Q: What does DD-PBE0 on HSE06 geometries give for As on Si's site next to a vacancy of Si in 4H-SiC (P63mc) (4H polytype, charge -1, spin 1, on the quasi-cubic site of Si and the quasi-cubic site of Si, about C1 symmetry, nucleus: C with 3 Si at 1.80 to 1.81 Å, 3.34 Å from the atom with the most spin)?
A: The ¹³C isotropic hyperfine parameter a_iso is 40.0 MHz, the b(¹³C) (where A∥ = a + 2b) is 10.5 MHz and the site spin magnetisation (Voronoi-cell integration) is 0.240 electrons.